- Mn<sub>3</sub>Ga<sub>3</sub>C in Pbcm: GGA-PBEsol bulk modulus B 151 GPa
- Ti5Co8Rh2In5 in I4/mmm: r²SCAN bulk modulus B 157 GPa
- WO2 in P42/mnm: r2SCAN+U bulk modulus B 260 GPa
- WFe in Pm-3m: r²SCAN bulk modulus B 251 GPa
- CrMn<sub>7</sub>BeAl<sub>3</sub>B<sub>8</sub> in Pmm2: r²SCAN bulk modulus B 130 GPa
- NaLiPdSe<sub>2</sub> in Cmc2<sub>1</sub>: r2SCAN+rVV10 bulk modulus B 41 GPa
- trirutile cobalt tantalate: r2SCAN+U bulk modulus B 207 GPa
- MnInGaAlO<sub>6</sub> in P1: r²SCAN bulk modulus B 161 GPa